Simulation summary

Within PBE+D3(BJ), a 2D slab of HfTe5 (Cmcm, No. 63) (1-layer-thick film) is found to have a work function of 4.34 eV. Within DFT (r2SCAN), P at the Si position (site 8 of 12) in ordered Ge0.25Si0.75 (P3m1, No. 156) (1-in-48 replacement) (remark: doubtful: the moment doesn't fit the electron count, so bands are partly filled on this k-mesh) is found to have a net spin moment of the cell of 0.778 μB and a largest spin moment on one atom of 0.036 μB.